{"compound": "Ti4N", "space_group": "Cmmm", "method": "r2SCAN+rVV10", "enthalpy of formation [eV per atom]": -0.87}
{"compound": "La2SiO5", "space_group": "P21/c", "method": "r²SCAN", "V/N [Å^3/atom]": 14.7}
{"compound": "Ca4Ti4O11", "space_group": "P1", "method": "r2SCAN+U", "total magnetic moment per atom [μ_B/atom]": 0.00}
{"compound": "As₇In₂₄RhSe₂₄", "space_group": "Cm", "method": "r2SCAN+rVV10", "total magnetic moment per atom [μ_B/atom]": 0.00}
{"compound": "MoO₄Sc", "space_group": "P2/c", "method": "r2SCAN+U", "enthalpy of formation [eV per atom]": -2.79}
{"compound": "CdMgTe₂", "space_group": "P4̄m2", "method": "vdW-DF3-opt2", "total magnetic moment per atom [μ_B/atom]": 0.00}
{"compound": "Sr2GaSi", "space_group": "Amm2", "method": "r2SCAN+rVV10", "V/N [Å^3/atom]": 29.1}
{"compound": "SSb₂Se₂", "space_group": "R3̄m", "system": "substitutional Ca on the Sb site (Ca_Sb)", "method": "a hydrogen-like model (on r2SCAN+rVV10's band mass)", "remark": "a hydrogen-like estimate", "EA − EV [eV]": 0.00, "depth of the deepest CTL from the closest band edge [eV]": 0.00}